Calculated properties

BaPtIn6 in No. 123
functional: r2SCAN+rVV10
crystallographic density Dx: 8.15 g/cm^3
formation energy with respect to competing phases: 16 meV/atom
cohesion energy: 3.56 eV per atom
electronic DOS g(EF): 0.29 per eV per atom

Mg2CrRh5B2 in No. 127
functional: r2SCAN
crystallographic density Dx: 8.26 g/cm^3
formation energy with respect to competing phases: -18 meV/atom
cohesion energy: 5.16 eV per atom
electronic DOS g(EF): 0.27 per eV per atom

NbNiAs in No. 62
functional: r2SCAN+rVV10
crystallographic density Dx: 8.95 g/cm^3
formation energy with respect to competing phases: -24 meV/atom
cohesion energy: 5.53 eV per atom
electronic DOS g(EF): 0.15 per eV per atom

Sc4Se2S3 in C2/m
functional: r2SCAN
crystallographic density Dx: 3.92 g/cm^3
formation energy with respect to competing phases: 22 meV/atom
cohesion energy: 5.43 eV per atom
electronic DOS g(EF): 0.42 per eV per atom

DyAu2Si2 in No. 139
functional: r2SCAN
crystallographic density Dx: 11.13 g/cm^3
formation energy with respect to competing phases: 7 meV/atom
electronic DOS g(EF): 0.23 per eV per atom

Ti2Au in No. 139
functional: r2SCAN
crystallographic density Dx: 9.54 g/cm^3
formation energy with respect to competing phases: 50 meV/atom
cohesion energy: 4.63 eV per atom
electronic DOS g(EF): 0.36 per eV per atom

Rb2HfF6 in P-3m1
functional: r2SCAN
crystallographic density Dx: 4.99 g/cm^3
formation energy with respect to competing phases: -20 meV/atom
cohesion energy: 5.16 eV per atom

Gd3InN in No. 221
functional: r2SCAN
crystallographic density Dx: 8.60 g/cm^3
formation energy with respect to competing phases: -76 meV/atom
cohesion energy: 4.93 eV per atom
electronic DOS g(EF): 0.31 per eV per atom

NaIn3As2Se2 in No. 115
functional: r2SCAN+rVV10
crystallographic density Dx: 4.80 g/cm^3
formation energy with respect to competing phases: 37 meV/atom
cohesion energy: 3.22 eV per atom

VNi7Si16 in No. 225
functional: r2SCAN
crystallographic density Dx: 4.76 g/cm^3
formation energy with respect to competing phases: 78 meV/atom
cohesion energy: 4.95 eV per atom
electronic DOS g(EF): 0.21 per eV per atom

Ta2W7Si18 in No. 131, no spin
functional: r2SCAN
crystallographic density Dx: 9.71 g/cm^3
cohesion energy: 6.09 eV per atom
electronic DOS g(EF): 0.214 per eV per atom

BaBiO(BO3) in Pnma
functional: r2SCAN
crystallographic density Dx: 6.46 g/cm^3
formation energy with respect to competing phases: -16 meV/atom
cohesion energy: 5.50 eV per atom